Calculated properties

Compound, Symmetry, Functional, Average volume per atom [Å³ per atom]
LaNb3O9, "Pmma, #51", GGA-PBEsol, 13.9
Ni13Pd2, "P-1, #2", r²SCAN, 11.3
MgNbO3, "R3c, #161", r²SCAN, 11.1
MgMo3, "P4/nmm, #129", r²SCAN, 16.8
Pa5N7Te3, "P4/nmm, #129", r²SCAN, 17.9
Ni2Pd4GaSi5, "P21, #4", r²SCAN, 13.9
KCuSc2S4, "Cmcm, #63", HSE, 20.3
LuAlF6, "R-3, #148", r²SCAN, 14.1